Computed values

Formula	Symmetry	System	Method	Remark	Arrhenius activation energy of the c-axis mass-transport diffusion coefficient of Sc (not the tracer coefficient) at 300 °C [eV]	log10 of the mass-transport (non-tracer) diffusion coefficient of Sc along the c axis in cm²/s at 100 °C	log10 of the mass-transport (non-tracer) diffusion coefficient of Sc along the c axis in cm²/s at 300 °C	log10 of the mass-transport (non-tracer) diffusion coefficient of Sc along the c axis in cm²/s at 400 °C
ScSi	Cmcm, orthorhombic	Si-rich by 0.2 at.%	RPBE + transition-state theory with r2SCAN vibrations	the same calculation in r2SCAN missed its lab check on diffusion in compounds; a lower path may exist	2.00	-32.5	-23.1	-20.5